amorphous phase of In-Ga-Zn-O with 4:1:1 cation stoichiometry, In atom (bonded to 6 O; 3.82 Å from the defect) at interstitial H (charge -1; as H on metal; nearest metals In at 1.8 Å, In at 2.0 Å, In at 2.9 Å, In at 3.0 Å and Ga at 3.0 Å); HSE06 on r²SCAN geometries (remark: such values missed their lab check, which had only other elements; a learned potential made the glass; usually not the lowest form at this charge); C_Q(¹¹⁵In): 284 MHz
low-density a-InGaZnO₄ (ρ = 5.24 g/cm³), In atom (bonded to 6 O at 2.06 to 2.24 Å), no defects, quench #6; LAK on r²SCAN geometries (remark: such values missed their lab check, which had only other elements; a learned potential made the glass); C_Q(¹¹⁵In): -74 MHz
amorphous phase of In-Ga-Zn-O with 3:1:2 cation stoichiometry, In atom (bonded to 5 O at 2.04 to 2.32 Å), no defects, quench #5; LAK on r²SCAN geometries (remark: such values missed their lab check, which had only other elements; a learned potential made the glass; the sign means little, as η is near 1); C_Q(¹¹⁵In): -127 MHz
amorphous phase of In-Ga-Zn-O with 2:1:1 cation stoichiometry, In atom (bonded to 5 O at 2.08 to 2.20 Å), no defects, quench #6; LAK on r²SCAN geometries (remark: such values missed their lab check, which had only other elements; a learned potential made the glass); C_Q(¹¹⁵In): 73 MHz
amorphous phase of In-Ga-Zn-O with 10:1:1 cation stoichiometry, In atom (bonded to 5 O; 2.63 Å from the defect) at interstitial H (charge -1; as a hydroxyl; nearest metals In at 2.6 Å, In at 2.6 Å, In at 2.6 Å, In at 2.7 Å and In at 3.4 Å); HSE06 on r²SCAN geometries (remark: such values missed their lab check, which had only other elements; a learned potential made the glass; it may ionize in a larger cell; metals trap two of the electrons, and in HSE06 such forms are almost never as stable as charge +1); C_Q(¹¹⁵In): 158 MHz
amorphous phase of In-Ga-Zn-O with 3:1:1 cation stoichiometry, In atom (bonded to 5 O; to 6 O without the defect; 2.37 Å from the defect) at an O vacancy (charge +2; the missing O was bonded to 4 In; nearest metals In at 2.3 Å, In at 2.4 Å, In at 2.5 Å, In at 2.6 Å and In at 3.6 Å); LAK on r²SCAN geometries (remark: such values missed their lab check, which had only other elements; a learned potential made the glass); C_Q(¹¹⁵In): -333 MHz
amorphous phase of In-Ga-Zn-O with 2:1:2 cation stoichiometry, In atom (bonded to 4 O; 3.50 Å from the defect) at interstitial H (charge +1; as a hydroxyl; nearest metals Zn at 2.4 Å, Zn at 2.5 Å, In at 2.8 Å, Ga at 3.0 Å and In at 3.1 Å); LAK on r²SCAN geometries (remark: such values missed their lab check, which had only other elements; a learned potential made the glass); C_Q(¹¹⁵In): -178 MHz
In-Ga-O in the amorphous phase (In:Ga at. ratio 2:1), In atom (with a share of the trapped electrons; neighbours O at 2.14, 2.18, 2.32, 2.33 and 2.36 Å; nearest metal Ga at 2.64 Å; 5.54 Å from the defect) at an O vacancy holding one H (charge -1; as H on metal; the missing O was bonded to 2 In and 1 Ga; nearest metals In at 1.8 Å, In at 2.2 Å, Ga at 2.9 Å, Ga at 3.2 Å and Ga at 3.2 Å); HSE06 on r²SCAN geometries (remark: such values missed their lab check, which had only other elements; a learned potential made the glass; it may ionize in a larger cell; metals trap two of the electrons, and in HSE06 such forms are almost never as stable as charge +1); C_Q(¹¹⁵In): -339 MHz; quadrupolar asymmetry parameter ηQ: 0.34
In-Ga-O in the amorphous phase (In:Ga at. ratio 1:2), In atom (bonded to 6 O at 2.09 to 2.28 Å), no defects, quench #2; r²SCAN (remark: such values missed their lab check, which had only other elements; a learned potential made the glass); C_Q(¹¹⁵In): 184 MHz; quadrupolar asymmetry parameter ηQ: 0.76
amorphous phase of In-Ga-Zn-O with 1:3:2 cation stoichiometry, In atom (bonded to 5 O; 3.86 Å from the defect) at an O vacancy holding two H (charge +2; as one H on metal and a hydroxyl; the missing O was bonded to 2 Ga and 1 Zn; nearest metals Ga at 1.7 Å, Zn at 1.9 Å, Ga at 2.5 Å, Ga at 3.1 Å and In at 3.5 Å); HSE06 on r²SCAN geometries (remark: such values missed their lab check, which had only other elements; a learned potential made the glass); C_Q(¹¹⁵In): 411 MHz
amorphous phase of In-Ga-Zn-O with 1:3:6 cation stoichiometry, In atom (with a share of the trapped electrons; neighbours O at 2.16, 2.18, 2.24 and 2.43 Å; nearest metal Zn at 2.60 Å; 5.08 Å from the defect) at interstitial H (charge -1; as a hydroxyl; nearest metals Zn at 2.4 Å, Ga at 2.4 Å, Zn at 2.6 Å, Ga at 2.9 Å and Zn at 3.2 Å); LAK on r²SCAN geometries (remark: such values missed their lab check, which had only other elements; a learned potential made the glass; it may ionize in a larger cell; metals trap two of the electrons, and in HSE06 such forms are almost never as stable as charge +1); C_Q(¹¹⁵In): -407 MHz; quadrupolar asymmetry parameter ηQ: 0.07
amorphous In-Ga-Zn oxide (In:Ga:Zn = 5:1:6), In atom (bonded to 4 O; to 5 O without the defect; 2.47 Å from the defect) at an O vacancy (charge +2; the missing O was bonded to 2 In and 2 Zn; nearest metals In at 2.5 Å, Zn at 2.6 Å, Zn at 2.6 Å, Zn at 2.6 Å and In at 2.7 Å); LAK on r²SCAN geometries (remark: such values missed their lab check, which had only other elements; a learned potential made the glass); C_Q(¹¹⁵In): 381 MHz
amorphous phase of In-Ga-Zn-O with 5:1:3 cation stoichiometry, In atom (bonded to 6 O at 2.11 to 2.40 Å) (the higher in coupling of 2 such), no defects, quench #1; LAK on r²SCAN geometries (remark: such values missed their lab check, which had only other elements; a learned potential made the glass); C_Q(¹¹⁵In): 100 MHz
amorphous phase of In-Ga-Zn-O with 4:2:3 cation stoichiometry, In atom (with a share of the trapped electrons; neighbours O at 2.09, 2.21, 2.23, 2.35 and 2.44 Å; nearest metal In at 2.84 Å; 2.16 Å from the defect) at an O vacancy (charge 0; the missing O was bonded to 2 In and 2 Zn; nearest metals In at 1.7 Å, In at 2.2 Å, Zn at 2.2 Å, Zn at 2.6 Å and In at 3.4 Å); HSE06 on r²SCAN geometries (remark: such values missed their lab check, which had only other elements; a learned potential made the glass); C_Q(¹¹⁵In): -236 MHz; quadrupolar asymmetry parameter ηQ: 0.85
In-Zn-O in the amorphous phase (In:Zn at. ratio 1:1), In atom (bonded to 6 O at 2.08 to 2.27 Å), no defects, quench #2; HSE06 on r²SCAN geometries (remark: such values missed their lab check, which had only other elements; a learned potential made the glass); C_Q(¹¹⁵In): 134 MHz
In-Zn-O in the amorphous phase (In:Zn at. ratio 1:5), In atom (bonded to 5 O; 3.49 Å from the defect) at an O vacancy holding one H (charge -1; as H on metal; the missing O was bonded to 3 In; nearest metals In at 2.1 Å, In at 2.1 Å, In at 2.3 Å, In at 3.5 Å and Zn at 3.5 Å); HSE06 on r²SCAN geometries (remark: such values missed their lab check, which had only other elements; a learned potential made the glass; it may ionize in a larger cell; metals trap two of the electrons, and in HSE06 such forms are almost never as stable as charge +1); C_Q(¹¹⁵In): 325 MHz
amorphous In-Ga oxide (In:Ga = 1:1), In atom (bonded to 5 O; 2.71 Å from the defect) at interstitial H (charge -1; as a hydroxyl; nearest metals Ga at 2.3 Å, In at 2.5 Å, In at 2.7 Å, In at 2.7 Å and In at 2.9 Å); HSE06 on r²SCAN geometries (remark: such values missed their lab check, which had only other elements; a learned potential made the glass; metals trap two of the electrons, and in HSE06 such forms are almost never as stable as charge +1); C_Q(¹¹⁵In): -205 MHz
amorphous In₂O₃ (a-In₂O₃), In atom (bonded to 5 O at 2.03 to 2.29 Å), no defects, quench #2; HSE06 on r²SCAN geometries (remark: such values missed their lab check, which had only other elements; a learned potential made the glass); C_Q(¹¹⁵In): 282 MHz
amorphous phase of In-Ga-Zn-O with 1:4:1 cation stoichiometry, In atom (with a share of the trapped electrons; neighbours O at 2.10, 2.12, 2.16 and 2.35 Å; nearest metal Ga at 2.74 Å; 1.77 Å from the defect) at an O vacancy holding one H (charge -1; as H on metal; the missing O was bonded to 1 In and 2 Ga; nearest metals Ga at 1.7 Å, In at 1.8 Å, Ga at 2.3 Å, Ga at 3.2 Å and Ga at 3.3 Å); r²SCAN (remark: such values missed their lab check, which had only other elements; a learned potential made the glass; metals trap two of the electrons, and in HSE06 such forms are almost never as stable as charge +1); C_Q(¹¹⁵In): -151 MHz; quadrupolar asymmetry parameter ηQ: 0.53
amorphous phase of In-Ga-Zn-O with 2:1:3 cation stoichiometry, In atom (bonded to 5 O; 2.67 Å from the defect) at interstitial H (charge +1; as a hydroxyl; nearest metals Zn at 2.5 Å, In at 2.7 Å, In at 2.7 Å, In at 2.7 Å and Zn at 2.9 Å); r²SCAN (remark: such values missed their lab check, which had only other elements; a learned potential made the glass; includes a lasting rearrangement of the glass); C_Q(¹¹⁵In): -291 MHz; quadrupolar asymmetry parameter ηQ: 0.65
In-Zn-O in the amorphous phase (In:Zn at. ratio 1:2), In atom (bonded to 6 O; 3.81 Å from the defect) at an O vacancy (charge 0; the missing O was bonded to 1 In and 3 Zn; nearest metals In at 1.3 Å, Zn at 1.7 Å, Zn at 2.4 Å, Zn at 2.6 Å and Zn at 3.5 Å); r²SCAN (remark: such values missed their lab check, which had only other elements; a learned potential made the glass); C_Q(¹¹⁵In): -169 MHz; quadrupolar asymmetry parameter ηQ: 0.59
amorphous phase of In-Ga-Zn-O with 1:1:2 cation stoichiometry, In atom (bonded to 5 O; 2.13 Å from the defect) at an O vacancy (charge +2; the missing O was bonded to 2 In and 2 Zn; nearest metals Zn at 2.1 Å, In at 2.1 Å, In at 2.5 Å, Zn at 2.7 Å and Zn at 3.3 Å); r²SCAN (remark: such values missed their lab check, which had only other elements; a learned potential made the glass); C_Q(¹¹⁵In): -231 MHz; quadrupolar asymmetry parameter ηQ: 0.51
In-Zn-O in the amorphous phase (In:Zn at. ratio 5:1), In atom (bonded to 5 O; 2.82 Å from the defect) at interstitial H (charge +1; as a hydroxyl; nearest metals In at 2.6 Å, In at 2.7 Å, In at 2.7 Å, In at 2.8 Å and In at 3.0 Å); HSE06 on r²SCAN geometries (remark: such values missed their lab check, which had only other elements; a learned potential made the glass); C_Q(¹¹⁵In): -198 MHz
amorphous phase of In-Ga-Zn-O with 2:3:1 cation stoichiometry, In atom (bonded to 6 O; 2.12 Å from the defect) at an O vacancy (charge +2; the missing O was bonded to 1 In and 2 Ga; nearest metals In at 2.1 Å, Ga at 2.3 Å, Ga at 2.5 Å, Ga at 2.6 Å and Ga at 3.5 Å); LAK on r²SCAN geometries (remark: such values missed their lab check, which had only other elements; a learned potential made the glass); C_Q(¹¹⁵In): 346 MHz
amorphous In-Ga oxide (In:Ga = 3:1), In atom (bonded to 6 O at 2.10 to 2.30 Å), defect-free, quenched sample 2; r²SCAN (remark: such values missed their lab check, which had only other elements; a learned potential made the glass); C_Q(¹¹⁵In): -168 MHz; quadrupolar asymmetry parameter ηQ: 0.85